First-principles data

DFT (PBEsol) gives a (100)-oriented Ti5Cu surface [Cmmm] (film thickness 8.0 Å) a surface energy per unit area of 1.91 J m⁻². MACE-MPA-0 (machine-learned potential) gives a (100)-oriented Ag5Cu3 surface [I4mm] (film thickness 5.9 Å) a surface energy per unit area of 0.89 J m⁻². hybrid DFT (HSE06) gives a (10-10)-oriented Sc3AgIn2 surface [P-3m1] (film thickness 8.5 Å) (remark: doubtful: it includes the strain energy of another functional's geometry) a surface energy per unit area of 1.22 J m⁻². MACE-MPA-0 (machine-learned potential) predicts that a (100)-oriented Sr2NbO4 surface [I4/mmm] (film thickness 8.0 Å) has a surface energy per unit area of 0.62 J m⁻².